Simulation summary

rock-salt MgO, boron–scandium complex (B_Mg–Sc_Mg), charge -1, spin 1/2, about Cs symmetry, nucleus: Sc with 6 O at 2.05 to 2.41 Å and 1 B at 2.38 Å, part of the defect, 2.38 Å from the atom with the most spin / r2SCAN on HSE06 geometries / Voronoi spin population of the atom: 0.137 electrons
amorphous In-Ga oxide (In:Ga = 1:1), Ga atom (bonded to 5 O; 3.10 Å from the defect) at interstitial H (charge -1; as a hydroxyl; nearest metals Ga at 2.4 Å, In at 2.7 Å, In at 2.8 Å, Ga at 3.0 Å and Ga at 3.1 Å) / r2SCAN (remark: such values missed their lab check; a learned potential made the glass; it may ionize in a larger cell; metals trap two of the electrons, and in HSE06 such forms are almost never as stable as charge +1) / gallium-71 quadrupolar coupling C_Q: 21.0 MHz / electric field gradient asymmetry parameter: 0.52